Simulation summary

We ran HSE06 on PuY3Rb3S8 (R-3m) and found that its calculated band gap is 2.01 eV.
When mercury selenide (HgSe) (P4_2/mnm) is calculated with r2SCAN+rVV10, the calculated band gap is 0.00 eV. Experiment gives HgSe (F-43m) a band gap of 0.0 eV (zero-gap material).
When Li2Ca2Si5O13 (P-1) is calculated with HSE06, the calculated band gap is 6.71 eV.
We ran r2SCAN+rVV10 on Ni2KTe3 (P-3m1) and found that its calculated band gap is 0.15 eV.